At the r2SCAN+rVV10 level, the etch step *OH + *OH → *O + H2O(g) (H2O forming from OH and a neighbouring OH; once the site has reacted with 2 HF) on adsorbate-free rutile SnO$_2$(110) (computational cell spanning 1.29 nm² in the surface plane) (remark: sensitive to the slab's thickness) shows a O-H distance at the transition state (a bond that the reaction forms) of 1.26 Å, a O-H distance at the transition state (a bond that the reaction breaks) of 1.25 Å, a O-Sn distance at the transition state (a bond that the reaction breaks, shorter of two) of 2.11 Å, a O-Sn distance at the transition state (a bond that the reaction breaks, longer of two) of 3.25 Å and a lower bound on the transition state's imaginary frequency of 1336 cm-1.

According to r2SCAN+rVV10, the etch step *OH + *OH → *O + H2O(g) (H2O forming from OH and a neighbouring OH; once the site has reacted with 2 HF) on bare (0001) face of hexagonal-phase La$_2$O$_3$ (computational cell spanning 1.20 nm² in the surface plane) (remark: other bonds change too; the saddle covers only a later part of the step) has a O-H distance at the transition state (a bond that the reaction forms) of 1.30 Å, a O-H distance at the transition state (a bond that the reaction breaks) of 1.14 Å, a O-La distance at the transition state (a bond that the reaction breaks, shortest of 3) of 2.42 Å, a O-La distance at the transition state (a bond that the reaction breaks, longest of 3) of 5.14 Å and a lower bound on the transition state's imaginary frequency of 327 cm-1.